{"compound": "Al7BN8", "space_group": "Cm", "system": "Cd substituting for B (CdB), ordered phase of the alloy", "method": "HSE06", "distance from the Cd atom to its nearest neighbour, N (charge +1) [Å]": 2.14, "displacement of the Cd atom from the lattice site (charge +1) [Å]": 0.19, "distance from the Cd atom to its nearest neighbour, N (charge 0) [Å]": 2.17, "displacement of the Cd atom from the lattice site (charge 0) [Å]": 0.16, "distance from the Cd atom to its nearest neighbour, N (charge -1) [Å]": 2.18, "displacement of the Cd atom from the lattice site (charge -1) [Å]": 0.08}